First-principles data

At the r²SCAN level, kotoite-type Mg3(BO3)2 shows an electronic permittivity of 2.75, a lowest optical vibration at Γ of 155 cm⁻¹ and a highest vibration at Γ, with the longitudinal shift of 1421 cm⁻¹.
At the r²SCAN level, rhombohedral Ba3 Nd2 O9 Y2 (R32) shows an electronic permittivity of 3.96, a lowest optical vibration at Γ of 27 cm⁻¹, a highest vibration at Γ, with the longitudinal shift of 636 cm⁻¹ and a mean frequency of the polar vibrations of 38 cm⁻¹.